DFT results

BaAl₄S₇ (space group Pmn2₁, No. 31), n-type carriers; HSE06 with spin–orbit coupling; Seebeck coefficient at 300 K and a carrier concentration of 1e+18 cm⁻³: -439 μV/K; Seebeck coefficient at 300 K and a carrier concentration of 1e+19 cm⁻³: -246 μV/K; Seebeck coefficient at 300 K and a carrier concentration of 1e+20 cm⁻³: -93 μV/K; Seebeck coefficient at 300 K and a carrier concentration of 1e+21 cm⁻³: -46 μV/K
wurtzite InP (space group P6₃mc, No. 186), n-type carriers; r²SCAN with spin–orbit coupling; Seebeck coefficient at 300 K and a carrier concentration of 1e+18 cm⁻³: -191 μV/K; Seebeck coefficient at 300 K and a carrier concentration of 1e+19 cm⁻³: -62 μV/K